Simulation summary

[DFT (r2SCAN)] amorphous In-Ga-Zn oxide (In:Ga:Zn = 1:1:2), O atom (bonded to 1 In, 1 Ga and 2 Zn; to 1 In, 1 Ga and 1 Zn without the defect; 2.67 Å from the defect) at interstitial H (charge +1; as a hydroxyl; nearest metals Zn at 2.2 Å, Zn at 2.4 Å, Zn at 2.5 Å, Ga at 2.5 Å and In at 2.7 Å) (remark: not checked against measurements; a learned potential made the glass; without the cell's charged background, about 0.2 eV higher per unit of positive charge; with the core hole its sign may differ): initial-state O 1s binding energy relative to the average for oxygen in the defect-free film = 0.30 eV, O 1s binding energy shift in the initial-state approximation, relative to the same atom without the defect = 0.31 eV
[r2SCAN + T-matrix and Boltzmann transport] BN [F-43m], P on B's site, charge +1, 1 unpaired electron, no free-carrier scattering, 1e20 defects/cm³ (remark: this method missed its lab check on dopants that give free carriers; the defect's scattering is probably a little low; leaves out scattering by the defect's spin or reorientation): lattice contribution to thermal conductivity at 300 K including boundary scattering with L_b = 20 nm = 55.9 W/(m K), lattice contribution to thermal conductivity at 300 K including boundary scattering with L_b = 100 nm = 138 W/(m K), lattice contribution to thermal conductivity at 300 K including boundary scattering with L_b = 1000 nm = 273 W/(m K)
[DFT (r2SCAN)] Σ7 (111) twist grain boundary in diamond-cubic Si (remark: not checked against measurements; may depend on the cell's size): σ_GB (grain boundary energy) = 0.588 J m⁻², GB excess volume per unit area = 0.16 Å
[a collision-limit estimate on PBE0-D3(BJ)] gas-phase reaction MnH(CO)5 → MnH(CO)4 + CO (remark: not checked against measurements): maximum possible log10 k∞ at 200 °C, k∞ in s⁻¹ = -2.1, maximum possible log10 k∞ at 300 °C, k∞ in s⁻¹ = 1.5, maximum possible log10 k∞ at 400 °C, k∞ in s⁻¹ = 4.1
[r2SCAN+rVV10] bare hexagonal La2O3(0001), C atom (in C2H3O2; bonded to 2 O and C, and to La of the surface) of reacted acetic acid (split into C2H3O2 (on La) and H (on O)), coverage 0.83 per nm² (remark: other products may be lower): minimum bond distance r_min(C–O) = 1.26 Å, max. C-O bond distance = 1.27 Å, bonded C–C distance = 1.51 Å, adsorbate–substrate bond distance d(C–La) = 3.17 Å, perpendicular height above the outermost heavy atom of the adsorbate-free substrate = 1.8 Å
[r2SCAN-D4//ωB97X-D3(BJ)] gas-phase ion-pair formation e⁻ + n-C4F9 → C2F5⁻ + C2F4⁺ + e⁻, parent molecule: nonafluorobutyl radical (remark: not checked against measurements): thermodynamic threshold (T = 0 K) = 9.50 eV
[r2SCAN+rVV10] amorphous SiO2 surface with an OH density of 4.1 nm⁻², etch step (*O)3Si(OH) + HF(g) + MeOH(g) → (*O)3SiF + CH3OH(g) + H2O(g) (HF replacing OH, with MeOH as the proton's relay), one Si at the site coordinated before the step to O at 1.59, 1.61, 1.64 and 1.65 Å, 1.45 nm² simulation cell (remark: this method missed its lab check on barriers; a better way to the gas may need less; one patch of a glass that a learned potential made; one site of one small amorphous model; the surface is metastable, as it has a lower form): E_a,overall (largest rise from any state to a later one, incl. desorption) = 1.44 eV
[rev-vdW-DF2//r2SCAN+rVV10] hydroxylated wurtzite ZnO(0001) surface with a bridging OH density of 5.6 nm⁻², reaction O-InMe2* + H2O → O-InMe(OH)* + CH4 (co-reactant's ligand exchange; following O-H* + InMe3 → O-InMe2* + CH4; the grafted In is bonded to one O and one OH of the surface), 1.08 nm² surface cell (remark: not checked against measurements; the polar slab has an unscreened field): energy of adsorption before reaction, with negative values for bound states = -1.05 eV, ΔE_rxn from the separated reactants to the separated products = -1.21 eV, reaction energy ΔE, separated reactants → separated products, at the most favorable site found = -1.22 eV, reaction energy from separated reactants to adsorbed products, before desorption = -1.40 eV, energy required to desorb the gaseous product = 0.19 eV
[LDA on r2SCAN+rVV10 geometries] a free-standing (001) film of 6 cation layers cut from anatase (I41/amd) TiO2, 2×2 cell, with 1 × (O replaced by 2 Cl) on each face per 57 Å² cell (remark: not checked against measurements; these methods wrongly put other TiO2 phases below rutile): energy relative to the bulk rutile (P42/mnm) phase and free HCl and H2O at 0 K = 199.0 meV per cation, relative energy of the corresponding bulk phase (bulk rutile, P42/mnm, taken as zero) = -35.8 meV per cation
[r2SCAN+rVV10] polar orthorhombic (Pca21) ZrO2 with Al on 3.12% of the cation sites and F on 1.56% of the anion sites, relaxed lattice parameters and positions (zero stress), one Zr31AlO63F SQS, no configurational averaging: ⟨Z*⟩ of Al = 3.43 e, ⟨Z*⟩ of Zr = 5.35 e, ⟨Z*⟩ of O = -2.66 e, ⟨Z*⟩ of F = -1.48 e
[r2SCAN+rVV10] ferroelectric o-phase (Pca21) Hf0.5Zr0.5O2 (001) layer between two grounded Pt (111) contacts, cation-ordered monodomain film of 8 cation layers, fcc Pt electrodes strained to the film lattice, sharp interfaces, P relative to cubic fluorite, layer index increasing along P (remark: not checked against measurements; the electrode is strained by up to 5.7%; an electrode reconstructed): DOS at the Fermi level in cation layer 7 = 0.0043 per eV per cation, DOS at the Fermi level in cation layer 8 = 0.044 per eV per cation
[r2SCAN+rVV10//rev-vdW-DF2] the reaction CH3NC(CH3)NCH2* → CH3NC(CH3)NCH* + H* on Ni(111) (remark: not checked against measurements): Δ_rE for separately adsorbed species = -0.03 eV
[ωB97M-V//ωB97X-D3(BJ)] gaseous SiHBrI, name: bromoiodosilyl radical: Si 3p contribution to the orbital from which the electron is removed in vertical ionisation = 42 %, I 5p contribution to the orbital from which the electron is removed in vertical ionisation = 20 %, Si 3s contribution to the orbital from which the electron is removed in vertical ionisation = 15 %, Br 4p contribution to the orbital from which the electron is removed in vertical ionisation = 14 %, H 1s contribution to the orbital from which the electron is removed in vertical ionisation = 5 %, hole-orbital RMS radius (vertical ionisation) = 2.0 Å
[PBEsol on rescaled r2SCAN geometries] cubic Au (gold) [Fm-3m, no. 225], isolated [110] nanowire with a diameter of 1.04 nm, made, longitudinal transport at 300 K, 14 atoms per period (remark: not checked against measurements): Sharvin conductance = 11.6 G₀, Sharvin conductance per unit area = 1.09 ×10¹⁵ S/m², conductance per unit cross section relative to bulk in the ballistic limit = 1.19, σ/σ_bulk in the constant relaxation time approximation with τ = τ_bulk = 1.06
[r2SCAN+rVV10] a 3-atom W cluster on TiN(111), with a full layer of F in the places of the next N, lowest heaped or upright form (remark: an idealized termination): r_min(W-W) within the cluster = 2.26 Å, shortest interatomic distance to F in the surface = 2.31 Å, total Bader charge of the cluster = 0.67 e, μ_spin(cluster), Hirshfeld = 0.7 μ_B, adhesion energy relative to the free cluster frozen in its supported geometry (positive = bound) = 0.98 eV
[HSE06 on r2SCAN geometries] amorphous In-Ga-O with In:Ga = 3:1, In atom (bonded to 6 O; 2.46 Å from the defect) at interstitial H (charge -1; as H on metal; nearest metals In at 1.8 Å, In at 2.2 Å, In at 2.5 Å, In at 3.0 Å and In at 3.1 Å) (remark: such values missed their lab check, which had only other elements; a learned potential made the glass; usually not the lowest form at this charge): ¹¹⁵In quadrupolar coupling constant C_Q = -198 MHz
[r2SCAN+rVV10] vacancy-compensated layered hexagonal GaN (buckling fixed at zero, 12.5 cation% Zn, 4.17% of N sites vacant), relaxed lattice parameters and positions (zero stress), one Ga42Zn6N46 SQS, no configurational averaging: CN_eff(Ga) = 3.6, mean bond length of gallium atoms = 1.949 Å, CN_eff(Zn) = 3.3, mean bond length of zinc atoms = 1.997 Å, CN_eff(N) = 3.7, mean bond length of nitrogen atoms = 1.952 Å
[PBEsol on rescaled r2SCAN geometries] cubic AlIr [Pm-3m, no. 221], freestanding 1.95-nm-thick (100)-oriented thin film, conduction along [010] at 300 K, 13 layers of atoms, each face ending in aluminum (remark: not checked against measurements; the relaxation wasn't fully converged): ballistic Landauer conductance per unit width at μ − E_F = -0.2 eV = 9.44 G₀/nm, ballistic Landauer conductance per unit width at μ − E_F = -0.1 eV = 9.90 G₀/nm, ballistic Landauer conductance per unit width at μ − E_F = +0.1 eV = 12.7 G₀/nm, ballistic Landauer conductance per unit width at μ − E_F = +0.2 eV = 14.9 G₀/nm
[ωB97X-D3(BJ)] the transition state of the gas-phase silylation TiI4 + SiH2Cl2 → Ti(SiHCl2)I3 + HI, singlet path: abs(ν_imag) = 456 cm-1, d(Ti–H) of the additional bond between the reactants = 2.22 Å, Mayer bond index of the additional Ti–H bond joining the two reactants = 0.13, d(I–Si) of the additional bond between the reactants = 3.12 Å, Mayer bond index of the additional I–Si bond joining the two reactants = 0.14, Hirshfeld charge of the first reactant fragment = 0.10 e
[rev-vdW-DF2] Ti(N(CH3)2) adsorbed on Al-terminated γ-TiAl(110): shortest bond between an Ti atom of the adsorbate and an Ti atom of the surface = 2.49 Å, smallest bond length between Ti of the adsorbate and Al of the surface = 2.70 Å, smallest bond length between N of the adsorbate and Al of the surface = 2.02 Å, adsorbate Ti–N bond length = 2.09 Å, adsorbate C–N bond length = 1.47 Å, adsorbate Ti–C bond length = 2.60 Å
[LAK on r2SCAN geometries] amorphous In-Ga-Zn oxide (In:Ga:Zn = 1:2:1), O atom (neighbours Ga at 1.94 Å (which has 5 O), Ga at 1.97 Å (3 O), Zn at 1.99 Å (4 O), Zn at 2.15 Å (5 O); 2.97 Å from the defect) at an O vacancy (charge +1; the missing O was bonded to 1 In and 2 Ga; nearest metals Ga at 1.7 Å, In at 2.0 Å, Ga at 2.4 Å, Zn at 2.7 Å and Ga at 3.6 Å) (remark: a learned potential made the glass; this form is never the stable one in HSE06): N_s↑ − N_s↓ in the atom's PAW sphere = 0.004 electrons, p contribution to the atom's net spin in its projector augmented-wave (PAW) sphere = 0.051 electrons
[CCSD(T)//ωB97X-D3(BJ)] gas-phase dissociative electron attachment e⁻ + AlBr3(NHMe2) → AlBr3⁻ + HNMe2 (remark: not checked against measurements): thermodynamic threshold (T = 0 K) = 0.34 eV
[transition-state theory on ωB97M-V//r2SCAN+rVV10] amorphous Si3N4, surface groups: 4.3 NH2/nm² + 4.3 NH/nm², reaction N-[C3H7Cl2Si]* + HfCp(NMe2)3 → N-Hf(C5H5)(NMe2)2* + [C3H7Cl2Si]NMe2 (HfCp(NMe2)3 = (cyclopentadienyl)tris(dimethylamido)hafnium) at a full inhibitor layer of trichloro(propyl)silane (bound by Si(nPr)Cl3 + H* → SiC3H7Cl2* + HCl; 2.6 per nm²), less one molecule per cell,, cell footprint 1.16 nm², gas pressure set to 10 Pa (remark: not checked against measurements; from a constrained structure, not a true saddle; its edge-sharing tetrahedra may be unusually reactive; one patch of a glass that a learned potential made; the slab has a lower form; with estimated vibrations): log10 of the rate constant from the adsorbed state in s⁻¹ at 250 °C = -26.4
[HSE06 on r2SCAN geometries] amorphous Ga-Zn-O with Ga:Zn = 5:1, Ga atom (bonded to 5 O; 3.85 Å from the defect) at interstitial H (charge +1; as a hydroxyl; nearest metals Ga at 2.4 Å, Ga at 2.6 Å, Ga at 2.6 Å, Ga at 2.8 Å and Ga at 3.4 Å) (remark: such values missed their lab check; a learned potential made the glass; includes a lasting rearrangement of the glass): quadrupole interaction constant C_Q of the ⁷¹Ga nucleus = 26.7 MHz
[rev-vdW-DF2] RuCl2(CO)2* → RuCl2(CO)* + CO* on Ru/Si-terminated RuSi(110) with the CsCl structure (remark: this method puts whole depositions too far uphill): Δ_rE for separately adsorbed species = 0.02 eV
[TASK on r2SCAN geometries] 4H-SiC (P63mc) with Ge on 2.78% of the C sites (1.3×10²¹ cm⁻³), periodic array of neutral dopants, site beside 4 Si (quasi-cubic), at the undoped r2SCAN lattice, site symmetry 3m, no spin-orbit coupling (remark: not checked against measurements; another form is close in energy, and other methods may prefer it; the valence band edge is ill-defined): ΔE on doping of the lowest split VBM level = -0.243 eV, weight of the lowest split VBM level in the spectral function = 64 %, doping-induced shift of the second-lowest VBM-derived level = 0.730 eV, spectral weight in the next-to-lowest level arising from valence band edge splitting = 32 %
[LAK on r2SCAN geometries] amorphous In-Zn oxide (In:Zn = 1:1), O atom (bonded to 1 In and 2 Zn; 2.82 Å from the defect) at an O vacancy holding two H (charge 0; as two H on metals; the missing O was bonded to 2 In and 1 Zn; nearest metals Zn at 1.9 Å, In at 2.0 Å, In at 2.1 Å, In at 3.1 Å and In at 3.4 Å) (remark: such values missed their lab check; a learned potential made the glass; includes a lasting rearrangement of the glass): ¹⁷O quadrupolar coupling constant C_Q = 3.39 MHz
[rev-vdW-DF2] CH3CO* → CH3* + CO* on Mo(111): TS bond distance of the cleaving C–C bond = 2.00 Å, imaginary frequency of the transition state (magnitude, rigid slab) = 360 cm-1, net adsorbate charge at the transition state from Bader analysis = -1.01 e, ΔE_ZPE‡ for the forward reaction = -0.09 eV
[HSE06 on r2SCAN geometries] amorphous Ga-Zn-O with Ga:Zn = 1:5, metal with a share of the trapped electrons at an O vacancy holding one H (charge -1; with two electrons trapped on metals) (remark: such values missed their lab check; a learned potential made the glass; some sites may ionize in a larger cell; most sites are probably less stable than at charge +1): magnitude of the ⁶⁷Zn quadrupole coupling constant C_Q, averaged over 9 sites where the metal is Zn = 26.4 MHz, minimum magnitude of the ⁶⁷Zn quadrupolar coupling constant C_Q over 9 sites where that atom is Zn = 10.1 MHz, largest absolute ⁶⁷Zn NQCC (C_Q) of 9 sites with Zn in that position = 47.9 MHz, site-to-site variation in the absolute ⁶⁷Zn quadrupole coupling constant C_Q (1σ, 9 zinc sites) = 13.8 MHz
[r2SCAN on r2SCAN+rVV10 geometries] OH-terminated amorphous Al2O3 (7.2 OH nm⁻²), N atom (in C8H25MoN4; bonded to 2 C and Mo; accepting an H bond from O) of reacted Mo(NMe2)4 (turned into C8H25MoN4 (with H from the slab, on O)), surface concentration Γ = 0.90 nm⁻² (remark: one small patch, and a learned potential made the glass; the surface is metastable, as it has a lower form; other products may be lower): ground-state Bader charge of N = -1.21 e, net Bader charge of the core-ionized nitrogen atom, core-hole charge included = -1.16 e, Bader electrons gained by the adsorbate upon core-hole creation (overestimates the charge transfer) = 0.11
[DFT (r2SCAN)] amorphous In-Ga-Zn-O (In:Ga:Zn = 3:1:1), In atom (bonded to 6 O; 3.14 Å from the defect) at interstitial H (charge -1; as H on metal; nearest metals In at 1.8 Å, Ga at 1.8 Å, In at 3.1 Å, Ga at 3.1 Å and In at 3.4 Å) (remark: such values missed their lab check, which had only other elements; a learned potential made the glass; usually not the lowest form at this charge): ¹¹⁵In quadrupolar coupling constant C_Q = -317 MHz, asymmetry parameter η of the electric field gradient tensor = 0.41
[transition-state theory on r2SCAN+rVV10] bare Ru(0001) slab, reaction RuCp2 → C10H9Ru* + H* (by C-H scission; RuCp2 = bis(cyclopentadienyl)ruthenium) at a full inhibitor layer of butanal (bound by butanal → C4H7O* + ½ H2; 3.8 per nm²), less one molecule per cell,, cell footprint 1.57 nm², gas pressure set to 10 Pa (remark: not checked against measurements; the inhibitors move aside, over an unknown barrier; with estimated vibrations): log10 of the attempt frequency for reaction from the adsorbed state in s⁻¹ at 250 °C = 12.1, log10 of the rate constant from the adsorbed state in s⁻¹ at 250 °C = 12.3, log10 of the reverse rate constant in s⁻¹ at 250 °C = 4.5, log10 of the reaction probability per surface collision at 250 °C = 0.0